Simulation summary

| formula | space group | functional | remark | energy of formation [eV/atom] |
|---|---|---|---|---|
| ZrSiC₂ | R3m | LDA | doubtful: it includes the strain energy of another functional's geometry | 0.04 |
| ScAl₃N₄ | Pm | WC | doubtful: it includes the strain energy of another functional's geometry | -1.48 |